Computed values

Formula	Symmetry	Method	Near-Fermi-level density of states (DOS, window half-width ≈ 0.4 eV) [states/eV per atom]
RuPtCu₂Al₈	C2	PBEsol	0.452